Calculated properties

Q: What does AM05 give for tetrarooseveltite (BiAsO4) (under biaxial strain of +1% in the (001) plane)?
A: The electron effective mass is 0.55 electron masses.

Q: What does r²SCAN give for a sheet of TaMoSeTe3 (+2% uniaxial strain in its plane, at right angles to a shortest lattice vector, other dimensions held)?
A: The density of states within about 0.2 eV of the Fermi level is 0.622 states/eV per atom, the energy relative to the unstrained cell is 3.503 meV/atom and the uniaxial stress, positive in tension is 1.588 N/m.